DFT results

Formula & Space group & System & Functional & Volume [Å^3/atom] \\
\hline
PtCo3SiS2 & R-3m & at 10 GPa & PET-OMat-S (machine-learned potential) & 13 \\